In<sub>4</sub>Sn<sub>3</sub>O<sub>12</sub> in P1, #1, Ga-for-In substitution (Ga<sub>In</sub>) (site 3 of 4), 1 in 8; DFT-HSE06; cell parameter a 6.107 Å; b lattice parameter 6.195 Å; unit-cell parameter c 6.263 Å; average of the 6 shortest interatomic distances from the doping site 2.044 Å; change in cell volume per atom -1.554 %
SnSi<sub>6</sub>Ge<sub>7</sub> in Cm, #8, Bi-for-Ge substitution (Bi<sub>Ge</sub>) (site 7 of 7), 1 in 21; DFT-r2SCAN; cell parameter a 17.35 Å; b lattice parameter 4.013 Å; unit-cell parameter c 9.767 Å; average of the 4 shortest interatomic distances from the doping site 2.668 Å; change in cell volume per atom 1.500 %